{"compound": "InAs", "space_group": "F-43m", "system": "Frank partial of interstitial type, Burgers vector 1/3⟨111⟩, line along ⟨110⟩, fault plane (111), lowest core structure found, dipole array with cores 22 Å apart", "method": "r²SCAN", "remark": "not checked against measurements; the cell has little or no gap, so it may not be converged", "E_core (r_c = b, mean of As and In cores) [eV/Å]": 0.615, "average line energy of the As- and In-terminated dislocation cores, sum of core, elastic strain and fault terms [eV/Å]": 0.780}
{"compound": "rearranged form of bare β-Ga2O3(010), after replacing 2.9 O per nm² by 2 F each", "system": "reaction O(surface) + F2(g) → 2 F(surface) + 1/2 O2(g), 1.37 nm² cell", "method": "rev-vdW-DF2//r2SCAN+rVV10", "remark": "not checked against measurements; a rebuilt layer, which a real surface needn't reach", "average ΔE of reaction over the coverage range from zero to the present coverage [eV]": -4.87}
{"compound": "Y/Ta co-substituted Hf0.5Zr0.5O2 (monoclinic, P21/c) with cation fractions of 6.25% and 6.25%, respectively", "system": "epitaxially strained to the (001) plane of the polar phase at -2% biaxial strain, in its own lowest-energy orientation, single Hf14Zr14Y2Ta2O64 SQS", "method": "r2SCAN+rVV10", "mean Born charge of yttrium [e]": 3.99, "mean Born charge of hafnium [e]": 5.20, "mean Born charge of zirconium [e]": 5.28, "mean Born charge of tantalum [e]": 6.27, "mean Born charge of oxygen [e]": -2.61}
{"compound": "hydroxylated (0001) surface of α-Al2O3 with a bridging OH density of 15.3 nm⁻²", "system": "adsorbed product of the step O-H* + Hf(NEt2)4 → O-Hf(NEt2)3* + HNEt2, adsorbed at a surface density of 0.73 × 10¹⁴ per cm²", "method": "r2SCAN on r2SCAN+rVV10 geometries", "remark": "the product may have lower forms", "ΔE_vac relative to the adsorbate-free surface [eV]": 0.59}
{"compound": "gas-phase reaction e + GaH3(C2H4) → C2H4⁺ + GaH3 + 2e", "method": "ωB97M-V//ωB97X-D3(BJ)", "remark": "not checked against measurements", "thermodynamic threshold (T = 0 K) [eV]": 10.57}
{"compound": "β-ZrF4(100) with one added ZrF4 unit", "system": "reaction Zr(PMe3)2* + 4 F* → ZrF4(PMe3)2(g) at the added Zr atom (originally bonded to 6 F), surface area of 1.54 nm² per cell", "method": "ωB97M-V//r2SCAN+rVV10", "remark": "not checked against measurements; a state may be metastable", "energy change on desorption of the etch product [eV]": 3.00}
{"compound": "GaN in the B4 (wurtzite) structure", "system": "(0001)-oriented film at -3% epitaxial strain, biaxial, uniform switching through the hexagonal layered (h-BN-type) phase", "method": "LDA", "remark": "not checked against measurements", "transition-state energy for polarization switching, relative to the initial polar state [meV per formula unit]": 717.5}
{"compound": "gas-phase reaction NbCl5(SMe2) → NbCl5 + Me2S", "method": "ωB97M(2)//PBE0-D3(BJ)", "remark": "not checked against measurements", "bond dissociation enthalpy, ΔH_298 [kJ mol⁻¹]": 88.8}